First-principles data

According to DFT (r2SCAN), an O atom (bonded to 3 In and 1 Ga at 1.91 to 2.27 Å) in InGaZnO4 (amorphous, quench rate = 270 K/ps) (pristine structure from quench run 6) (remark: such values missed their lab check; a learned potential made the glass; the sign means little, as η is near 1) has a ¹⁷O C_Q of -2.69 MHz and an electric-field-gradient (EFG) asymmetry η of 0.90.